N-covered W(110) at a coverage of 4.7 N atoms/nm², starting from the clean surface, 0.85 nm² surface cell / rev-vdW-DF2//r²SCAN+rVV10 (remark: r2SCAN+rVV10 missed its lab check on level shifts) / electron work function 5.35 eV / Δφ vs. the unmodified surface 0.35 eV
interstitial H in amorphous In2O3 (in cells of 150 atoms), simulation cell of 150 atoms, sample ID 5 / HISS (remark: a learned potential made the glass; not checked against measurements) / E_CBM − ε(+1/-1) for the lowest-energy site at each q (hydride only at q = -1) -1.15 eV / trap depth below E_C of the (+1/-1) level, with the energetically preferred site taken for each charge -0.99 eV
GeS2 in the amorphous state, one triplet O2 molecule, at rest in the lowest-energy site of one cell, centered 3.28 Å from the nearest atom of the pristine glass, shortest contact O–S 3.15 Å / r²SCAN+rVV10 (remark: a learned potential made the glass; the search can miss sites where the gas takes an electron or reacts) / total Bader charge of the molecule -0.04 e / on-molecule spin as a fraction of the free-molecule spin (S/S_free) 0.99 / guest molecule bond length 1.225 Å / maximum atomic displacement of the glass 0.05 Å / glass deformation energy E_def 0.00 eV
Si3H8 adsorbed on Si-terminated PtSi(011) (axes b < a < c) precovered with 15.8 Si per nm², 1.58 nm² cell / r²SCAN+rVV10//rev-vdW-DF2 (remark: the same calculation in rev-vdW-DF2 missed its lab check on clean surfaces; the search may have missed a lower arrangement of the layer) / adsorbate binding energy (negative = attractive) -0.54 eV / ΔE_ads relative to the clean surface (positive = weaker adsorption) -0.02 eV
AlN(10-10), with one NH2 on each top Al and one H on each top N, band of the rock of NH2 bonded to Hf (the lower in wavenumber of 2 such; 2 modes per cell) at the reacting site before the step N-H* + N-Hf(NH2)3* → (N)2Hf(NH2)2* + NH3 (earlier: HfCl4 binds at N-H and loses Cl as HCl, then NH3 replaces the grafted group's Cl with NH2, releasing HCl (three times)), 0.9 nm² cell / DFT-PBEsol (remark: not checked against measurements; another conformer than in r2SCAN+rVV10; less sure, as it couples to atoms that were held; rough, from few k-points) / I_IR per cell (in-plane, x + y) 610 km/mol
NiSi (Pnma), Pt-O pair (Pt on Ni's site and O off-centre on a vacant Ni site), MnP type structure, 96-site supercell / DFT-r2SCAN / pair separation r(Pt–O) for the most stable structure identified 3.42 Å
cubic indium monophosphide (F-43m), O_P–O_P, charge +1, spin 1/2, about Cs symmetry, nucleus: P with 4 In at 2.56 Å, 6.53 Å from the atom with the most spin, mean of 2 alike / r²SCAN on HSE06 geometries (remark: this charge is never the stable one) / atomic spin population (Voronoi partitioning) 0.013 electrons
Al vacancy near the interface of SiO2 on the polar faces of Al0.25Ga0.75N, 5.9 Å into the Al0.25Ga0.75N from interface 1, the metal face, (0001), of Al0.25Ga0.75N against SiO2, at a site bonded to 4 N, Fermi level at the VBM of Al0.25Ga0.75N, against fcc Al / DFT-r2SCAN (remark: one site in one model; not converged with the cell's size; an unsure charge correction; not checked against measurements) / formation energy (q = -2) 10.86 eV / formation energy (q = -3) 12.52 eV
B2H6 adsorbed on bare monoclinic HfO2(001), coverage 0.95 per nm², intact / r²SCAN+rVV10 (remark: not checked against measurements; the surface is metastable, as it has a lower form; at best metastable, as a reacted form is lower in r2SCAN+rVV10; a bond of the surface opens) / electronic adsorption energy ΔE_ads, exothermic negative -0.91 eV
HfC (Fm-3m), Si on C's site / optB86b-vdW on r²SCAN geometries (remark: not checked against measurements) / heat of solution of silicon (references: bulk Si, diamond-phase carbon) 3.16 eV
diamond-cubic germanium, C_Ge–In_Ge, trigonal C_3v center with net charge -1, cell parameters taken from experiment / RPBE / mean C–Ge distance over 3 neighbors of the defect C atom in a 64-site cell with one k-point 2.056 Å
clean Si(111)-2×2 with adatoms, reaction GeH3Cl(g) → GeH3* + Cl* (dissociative adsorption; GeH3 goes to the Si rest atom and Cl to the Si adatom) at an adatom and the nearest rest atom (bare Si and bare Si), 1.54 nm² cell / r²SCAN+rVV10 / transition-state interatomic distance of the Ge–Si bond made in the reaction 2.77 Å / transition-state interatomic distance of the Cl–Si bond made in the reaction 3.04 Å / TS bond length of the Ge–Cl bond that is cleaved 2.33 Å / lower bound on the imaginary frequency of the transition state 146 cm-1
complexation reaction [CrO2(OH)2] + C4H6O6 ⇌ [CrO2(C4H5O6)(OH)] + H2O in aqueous medium, ligand, in any protonation state: L-tartrate / r²SCAN-D4/SMD//B3LYP-D4 with 12 explicit outer waters (remark: not checked against measurements, and ωB97M-V/SMD's mean absolute error on binding constants is 2.5 log units; a species often fell apart among outer waters) / decimal logarithm of the equilibrium constant K at 25 °C 2.0
α-quartz SiO2 (P3221), interstitial Ir, charge 0, spin 1/2, about C1 symmetry, nucleus: O with 2 Si at 1.61 to 1.63 Å, 2.71 Å from the atom with the most spin / PBEsol on HSE06 geometries / a_iso(¹⁷O) -47.9 MHz / axial component of the ¹⁷O hyperfine tensor, (A∥ − A_iso)/2 -6.56 MHz / ¹⁷O C_Q -4.94 MHz / atomic spin population (Voronoi partitioning) 0.059 electrons
exchange equilibrium [Hf(OH)6]^2- + C6H6O <=> [Hf(C6H5O)(OH)5]^2- + H2O in aqueous medium, ligand, in any protonation state: phenolate / DLPNO-CCSD(T)/CBS//B3LYP-D4 plus ωB97M-V/SMD solvation with no outer waters (remark: not checked against measurements, and ωB97M-V/SMD's mean absolute error on binding constants is 9.3 log units) / decimal logarithm of the equilibrium constant K at 25 °C 2.9
amorphous In-Ga-O with In:Ga = 1:5, O atom (bonded to 3 Ga; 3.45 Å from the defect) at interstitial H (charge -1; as H on metal; nearest metals Ga at 1.5 Å, Ga at 2.7 Å, Ga at 2.8 Å, Ga at 2.9 Å and Ga at 3.1 Å) / HSE06 on r²SCAN geometries (remark: such values missed their lab check; a learned potential made the glass; usually not the lowest form at this charge) / ¹⁷O quadrupole coupling constant (C_Q) 5.13 MHz
hafnon (hafnium(IV) silicate), Si_Hf–Si_Hf, charge +2, C1 symmetry, local vibrational mode: the highest of 4 found about its light atoms, in a phonon gap / DFT-r2SCAN (remark: its lab check passed, but had no case like this; further local modes may be missing) / vibrational frequency in the harmonic approximation 753 cm-1 / harmonic vibrational wavenumber with ³⁰Si substituted for ²⁸Si at both Si atoms of the defect 748 cm-1
reaction cyclo[CCCHCHCHCH]* → cyclo[CCCCHCHCH]* + H* on Si-terminated tetragonal WSi2(112) precovered with 14.5 Si per nm², surface cell area 1.24 nm² / harmonic transition-state theory on RPBE//rev-vdW-DF2 (remark: the surface itself rearranges; an adsorbed state may be short-lived; the barrier may be far too high, as the path may not begin at the reactant's lowest pose; the search may have missed a lower arrangement of the layer) / log10(k_f/s⁻¹) at 200 °C -12.2 / log10(k_f/s⁻¹) at 300 °C -7.9 / log10(k_f/s⁻¹) at 400 °C -4.8
bare Mo(110) surface, Si atom (bonded to 3 O and C) of intact adsorbed (3-aminopropyl)triethoxysilane, 0.65 nm⁻² coverage / RPBE ΔSCF on r²SCAN+rVV10 geometries (remark: its lab check passed, but had no case like this) / Si 2p3/2 binding energy (referenced to the Fermi level, calibrated to one measured line) 102.52 eV
Zn at the Σ9 (111)/(-1-15)[1-10] asymmetric tilt grain boundary in fcc Cu, substituting for Cu 1.0 Å from the boundary plane, one solute atom per 1.00 nm² / DFT-r2SCAN (remark: this method missed its lab check) / E_seg vs. substitutional solute in bulk Cu (E_seg < 0: segregation favored) -0.09 eV
In-Ga-Zn oxide (amorphous, 1:1:2 metal atomic ratio), O atom (neighbours Ga at 1.86 Å (which has 4 O), Zn at 1.92 Å (4 O), In at 2.16 Å (6 O); 2.36 Å from the defect) at interstitial H (charge -1; as H on metal; nearest metals Zn at 1.6 Å, Ga at 1.8 Å, Zn at 2.9 Å, Ga at 3.0 Å and Ga at 3.3 Å) / DFT-r2SCAN (remark: not checked against measurements; a learned potential made the glass; usually not the lowest form at this charge; includes a lasting rearrangement of the glass; without the cell's charged background, about 0.2 eV higher per unit of positive charge; with the core hole its sign may differ) / O 1s XPS binding energy shift (initial-state approximation) referenced to the mean of all O sites in the defect-free film -0.96 eV / ΔE_B(O 1s, initial state) with respect to the same site in the defect-free cell -1.43 eV
the reaction NO* → N* + O* on Al-terminated Ni2Al3(10-11) / harmonic transition-state theory on RPBE//rev-vdW-DF2 / log10(k_f/s⁻¹) at 200 °C 12.8 / log10(k_f/s⁻¹) at 300 °C 12.9 / log10(k_f/s⁻¹) at 400 °C 12.9 / base-10 logarithm of the per-site reverse rate constant in s⁻¹ at 300 °C and unit coverages -17.2
H/Si0.5Ge0.5(100)-(2×1) (1 H per dimer atom) + HCl (3.3 nm⁻²), recoil ejection of Cl from the surface, kick along the outward normal to the Cl atom, which has 1 Cl-Si bond to the surface and is outermost, 1.22 nm² cell at 0 K, one trajectory after a recoil of 4.246 eV, the departing fragment being the kicked atoms with any ligands that hung on them, less any that have broken away / r²SCAN molecular dynamics / vertical rise of the escaping fragment at 10.69 fs 0.50 Å / vertical rise of the escaping fragment at 23.46 fs 1.02 Å / vertical rise of the escaping fragment at 38.86 fs 1.50 Å / vertical rise of the escaping fragment at 78.46 fs 2.01 Å / vertical rise of the escaping fragment at 135.66 fs 2.50 Å
monoclinic zirconium(IV) oxide (P2_1/c), Ti_Zr–Va_O, charge -1, spin 1/2, on the O site with 3 Zr at a mean 2.09 Å, about C1 symmetry, nucleus: Zr with 6 O at 2.04 to 2.29 Å, 3.36 Å from the atom with the most spin / PBEsol on HSE06 geometries (remark: hardly checked against measurements for such a metal; the isotropic part is numerically unsure by about 3 MHz; the isotropic part lacks core polarization) / isotropic ⁹¹Zr HFCC 9.85 MHz
wurtzite ZnO with Cd on 8.33% of the cation sites, (0001) film at -2% biaxial strain, one quasi-random Zn44Cd4O48 cell, uniform polarization reversal through the layered hexagonal structure / r²SCAN+rVV10 (remark: this method missed its lab check; real films switch at far lower fields) / intrinsic coercive field from the maximum slope of the switching path, forward 40.2 MV/cm / E_c (intrinsic, max. path slope, backward) 41.6 MV/cm
metallic silver (Ag) (Fm-3m), substitutional Ti solute on the Ag site at a coherent (111) twin boundary / DFT-r2SCAN / magnetic moment of the titanium atom on the lattice site closest to the fault 1.33 μ_B / local magnetic moment on Ti in the bulk-like region away from the fault 1.38 μ_B
amorphous In-Ga-Zn oxide (In:Ga:Zn = 5:1:6), O atom (bonded to 2 In and 2 Ga; 3.95 Å from the defect) at an O vacancy (charge 0; the missing O was bonded to 2 In and 2 Zn; nearest metals In at 1.7 Å, Zn at 1.7 Å, In at 2.4 Å, Zn at 2.7 Å and Zn at 3.1 Å) / DFT-r2SCAN (remark: such values missed their lab check; a learned potential made the glass) / ¹⁷O quadrupole coupling constant (C_Q) 3.23 MHz / asymmetry parameter η of the electric field gradient tensor 0.38
titanium monosilicide (TiSi) (Pnma), neutral Va_Ti / optB86b-vdW on r²SCAN geometries (remark: not checked against measurements) / formation energy referenced to bulk Ti 3.26 eV
zircon-type ZrSiO4, Va_O, spin magnetic moments of 0 and 1 μB in charge states +2 and +1, respectively / DD-r²SCAN (remark: one charge is never the lowest (negative U)) / mass-weighted lattice relaxation ΔQ between the +2 and +1 charge states 6.52 amu^½ Å / maximum displacement of any atom between the q = +2 and q = +1 geometries 0.85 Å
In-Ga-Zn oxide (amorphous, 3:1:1 metal atomic ratio), O atom (neighbours Ga at 1.84 Å (which has 4 O), In at 2.17 Å (6 O), In at 2.19 Å (6 O)), pristine structure from quench run 8 / LAK ΔSCF on r²SCAN geometries (remark: not checked against measurements; a learned potential made the glass) / oxygen 1s core-level binding energy minus its mean value in the film without defects 0.30 eV
amorphous Ga-Zn-O with Ga:Zn = 5:1, O atom (bonded to 3 Ga at 1.86 to 1.94 Å), pristine structure from quench run 3 / DFT-r2SCAN (remark: such values missed their lab check; a learned potential made the glass; the sign means little, as η is near 1) / ¹⁷O quadrupole coupling constant (C_Q) 5.12 MHz / asymmetry parameter η of the electric field gradient tensor 1
amorphous In-Ga-O with In:Ga = 3:1, metal with a share of the trapped electrons at an O vacancy (charge 0) / LAK ΔSCF on r²SCAN geometries (remark: not checked against measurements; a learned potential made the glass; most sites may ionize in a larger cell; some sites aren't minima in HSE06; some sites include a lasting rearrangement of the glass) / In 3d core-level shift (CLS) averaged over the 14 sites with 5 O as bonded neighbours and referenced to the mean In binding energy in the defect-free film -0.33 eV